Simulation summary

Boltzmann equation in the hybrid HSE06 run on beta-HfB2O5, temperature: 300 finished: average lattice thermal conductivity at 300 K from the Boltzmann transport equation (HSE06) = 13.03 W/(m·K), HSE06 lattice thermal conductivity along the least conductive direction at 300 K = 11.6 W/(m·K), highest-to-lowest directional ratio of lattice thermal conductivity κ_l at 300 K obtained by solving the BTE with HSE06 = 1.35, mean ratio of phonon linewidth to phonon frequency at 300 K from the Boltzmann equation with HSE06 force constants = 0.86 %, fractional contribution of the wave-like channel to κ_ph at T = 300 K (BTE, HSE06 force constants) = 3.57 %
Boltzmann equation in the hybrid HSE06 run on Al2 O5 Ti1 [Pnma], temperature: 300 finished: average lattice thermal conductivity at 300 K from the Boltzmann transport equation (HSE06) = 12.12 W/(m·K), smallest principal value of the HSE06 BTE lattice thermal conductivity tensor at 300 K = 7.56 W/(m·K), highest-to-lowest directional ratio of lattice thermal conductivity κ_l at 300 K obtained by solving the BTE with HSE06 = 2.55, mean ratio of phonon linewidth to phonon frequency at 300 K from the Boltzmann equation with HSE06 force constants = 2.20 %, fractional contribution of the wave-like channel to κ_ph at T = 300 K (BTE, HSE06 force constants) = 6.00 %; vs expt.: Al2 O5 Ti1 (orthorhombic, Cmcm): thermal conductivity = 2 W/(m K) (ceramic, 293 K)
Boltzmann equation in the hybrid HSE06 run on La2(SeO3)2(SeO4) [C2/c], temperature: 300 finished: average lattice thermal conductivity at 300 K from the Boltzmann transport equation (HSE06) = 0.78 W/(m·K), smallest principal value of the HSE06 BTE lattice thermal conductivity tensor at 300 K = 0.64 W/(m·K), highest-to-lowest directional ratio of lattice thermal conductivity κ_l at 300 K obtained by solving the BTE with HSE06 = 1.40, mean fractional phonon linewidth ⟨Γ/ω⟩ at T = 300 K from HSE06 = 6.4 %, relative coherence contribution to the lattice thermal conductivity at 300 K (HSE06) = 48 %
Boltzmann equation in the hybrid HSE06 run on F4 Li1 O1 W1 [P4/n], temperature: 300 (remark: without scattering by spins) finished: average lattice thermal conductivity at 300 K from the Boltzmann transport equation (HSE06) = 1.49 W/(m·K), smallest principal value of the HSE06 BTE lattice thermal conductivity tensor at 300 K = 0.92 W/(m·K), highest-to-lowest directional ratio of lattice thermal conductivity κ_l at 300 K obtained by solving the BTE with HSE06 = 2.88
Boltzmann equation in the hybrid HSE06 run on Ga1 La1 O6 Te1 [P312], temperature: 300 finished: average lattice thermal conductivity at 300 K from the Boltzmann transport equation (HSE06) = 7.32 W/(m·K), smallest principal value of the HSE06 BTE lattice thermal conductivity tensor at 300 K = 6.58 W/(m·K), highest-to-lowest directional ratio of lattice thermal conductivity κ_l at 300 K obtained by solving the BTE with HSE06 = 1.17, mean ratio of phonon linewidth to phonon frequency at 300 K from the Boltzmann equation with HSE06 force constants = 1.45 %, fractional contribution of the wave-like channel to κ_ph at T = 300 K (BTE, HSE06 force constants) = 2.74 %
Boltzmann equation in the hybrid HSE06 run on Cd1 Ga2 P4 Si1 [I-42m], temperature: 300 finished: average lattice thermal conductivity at 300 K from the Boltzmann transport equation (HSE06) = 25.11 W/(m·K), smallest principal value of the HSE06 BTE lattice thermal conductivity tensor at 300 K = 22.21 W/(m·K), highest-to-lowest directional ratio of lattice thermal conductivity κ_l at 300 K obtained by solving the BTE with HSE06 = 1.20, mean ratio of phonon linewidth to phonon frequency at 300 K from the Boltzmann equation with HSE06 force constants = 0.64 %, fractional contribution of the wave-like channel to κ_ph at T = 300 K (BTE, HSE06 force constants) = 0.26 %
Boltzmann equation in the hybrid HSE06 run on MoO(SO4) [P4/n], temperature: 300 (remark: without scattering by spins) finished: average lattice thermal conductivity at 300 K from the Boltzmann transport equation (HSE06) = 14.10 W/(m·K), HSE06 lattice thermal conductivity along the least conductive direction at 300 K = 10.75 W/(m·K), ratio of the largest to the smallest principal lattice thermal conductivity at 300 K calculated with the HSE06 hybrid functional = 1.5
Boltzmann equation in the hybrid HSE06 run on Y7O6F9 [Pc], temperature: 300 finished: average lattice thermal conductivity at 300 K from the Boltzmann transport equation (HSE06) = 2.06 W/(m·K), smallest principal value of the HSE06 BTE lattice thermal conductivity tensor at 300 K = 1.84 W/(m·K), highest-to-lowest directional ratio of lattice thermal conductivity κ_l at 300 K obtained by solving the BTE with HSE06 = 1.34, mean fractional phonon linewidth ⟨Γ/ω⟩ at T = 300 K from HSE06 = 3.4 %, relative coherence contribution to the lattice thermal conductivity at 300 K (HSE06) = 38 %
Boltzmann equation in the hybrid HSE06 run on TaSbO5 [Cc], temperature: 300 finished: average lattice thermal conductivity at 300 K from the Boltzmann transport equation (HSE06) = 13.79 W/(m·K), HSE06 lattice thermal conductivity along the least conductive direction at 300 K = 9.20 W/(m·K), highest-to-lowest directional ratio of lattice thermal conductivity κ_l at 300 K obtained by solving the BTE with HSE06 = 1.94, mean ratio of phonon linewidth to phonon frequency at 300 K from the Boltzmann equation with HSE06 force constants = 1.20 %, fractional contribution of the wave-like channel to κ_ph at T = 300 K (BTE, HSE06 force constants) = 2.00 %
Boltzmann equation in the hybrid HSE06 run on gamma-Ni2SiO4, temperature: 300 (remark: without scattering by spins) finished: average lattice thermal conductivity at 300 K from the Boltzmann transport equation (HSE06) = 25.95 W/(m·K), HSE06 lattice thermal conductivity along the least conductive direction at 300 K = 26.0 W/(m·K), highest-to-lowest directional ratio of lattice thermal conductivity κ_l at 300 K obtained by solving the BTE with HSE06 = 1.00
Boltzmann equation in the hybrid HSE06 run on B2 O5 Si1 [P21], temperature: 300 finished: average lattice thermal conductivity at 300 K from the Boltzmann transport equation (HSE06) = 20.55 W/(m·K), HSE06 lattice thermal conductivity along the least conductive direction at 300 K = 14.2 W/(m·K), highest-to-lowest directional ratio of lattice thermal conductivity κ_l at 300 K obtained by solving the BTE with HSE06 = 2.04, mean ratio of phonon linewidth to phonon frequency at 300 K from the Boltzmann equation with HSE06 force constants = 0.49 %, fractional contribution of the wave-like channel to κ_ph at T = 300 K (BTE, HSE06 force constants) = 1.88 %
Boltzmann equation in the hybrid HSE06 run on Ga1 O4 Sb1 [I41md], temperature: 300 finished: average lattice thermal conductivity at 300 K from the Boltzmann transport equation (HSE06) = 25.47 W/(m·K), HSE06 lattice thermal conductivity along the least conductive direction at 300 K = 23.9 W/(m·K), highest-to-lowest directional ratio of lattice thermal conductivity κ_l at 300 K obtained by solving the BTE with HSE06 = 1.20, mean ratio of phonon linewidth to phonon frequency at 300 K from the Boltzmann equation with HSE06 force constants = 1.04 %, fractional contribution of the wave-like channel to κ_ph at T = 300 K (BTE, HSE06 force constants) = 2.18 %
Boltzmann equation in the hybrid HSE06 run on Cu1 O3 Si1 [Pnma], temperature: 300 (remark: without scattering by spins) finished: average lattice thermal conductivity at 300 K from the Boltzmann transport equation (HSE06) = 13.53 W/(m·K), HSE06 lattice thermal conductivity along the least conductive direction at 300 K = 9.79 W/(m·K), ratio of the largest to the smallest principal lattice thermal conductivity at 300 K calculated with the HSE06 hybrid functional = 2.1
Boltzmann equation in the hybrid HSE06 run on MgPdF6 [R-3], temperature: 300 finished: average lattice thermal conductivity at 300 K from the Boltzmann transport equation (HSE06) = 8.11 W/(m·K), smallest principal value of the HSE06 BTE lattice thermal conductivity tensor at 300 K = 7.19 W/(m·K), highest-to-lowest directional ratio of lattice thermal conductivity κ_l at 300 K obtained by solving the BTE with HSE06 = 1.38, mean ratio of phonon linewidth to phonon frequency at 300 K from the Boltzmann equation with HSE06 force constants = 2.15 %, fractional contribution of the wave-like channel to κ_ph at T = 300 K (BTE, HSE06 force constants) = 3.72 %
Boltzmann equation in the hybrid HSE06 run on Ga4 Ge1 Hg2 P8 Si1 [Pm], temperature: 300, grain: 50 finished: average lattice thermal conductivity at 300 K from the Boltzmann transport equation (HSE06) = 12.72 W/(m·K), smallest principal value of the HSE06 BTE lattice thermal conductivity tensor at 300 K = 11.30 W/(m·K), highest-to-lowest directional ratio of lattice thermal conductivity κ_l at 300 K obtained by solving the BTE with HSE06 = 1.25, mean ratio of phonon linewidth to phonon frequency at 300 K from the Boltzmann equation with HSE06 force constants = 0.62 %, fractional contribution of the wave-like channel to κ_ph at T = 300 K (BTE, HSE06 force constants) = 0.62 %, orientation-averaged phonon thermal conductivity at 300 K for a crystallite size of 50 nm, calculated with the HSE06 hybrid functional = 3 W/(m·K)
Boltzmann equation in the hybrid HSE06 run on ilmenite-type MgGeO3 [R-3], temperature: 300, grain: 20 finished: average lattice thermal conductivity at 300 K from the Boltzmann transport equation (HSE06) = 16.30 W/(m·K), smallest principal value of the HSE06 BTE lattice thermal conductivity tensor at 300 K = 13.97 W/(m·K), highest-to-lowest directional ratio of lattice thermal conductivity κ_l at 300 K obtained by solving the BTE with HSE06 = 1.25, mean ratio of phonon linewidth to phonon frequency at 300 K from the Boltzmann equation with HSE06 force constants = 1.21 %, fractional contribution of the wave-like channel to κ_ph at T = 300 K (BTE, HSE06 force constants) = 2.30 %, orientation-averaged phonon thermal conductivity at 300 K for a crystallite size of 20 nm, calculated with the HSE06 hybrid functional = 5.6 W/(m·K)